Computed values

crystal & case & method & remark & core-level Mg 2p3/2 binding-energy shift (relative to the substrate's own line) [eV] & initial-state part of the Mg 2p3/2 shift (relative to the substrate's own line) [eV] & final-state (screening) part of the Mg 2p3/2 shift (relative to the substrate's own line) [eV] \\
\hline
clean MgO(100) & surface Mg atom (bonded to 5 O, and to Br of the adsorbate; 0.1 Å above the adsorbate-free surface's top heavy atom) beside reacted HBr (split into Br (on Mg) and H (on O)), adsorbate coverage of 0.71 per nm² & r²SCAN ΔSCF on r²SCAN+rVV10 geometries & its lab check passed, but had no case like this; other products may be lower & 0.71 & 0.56 & 0.15 \\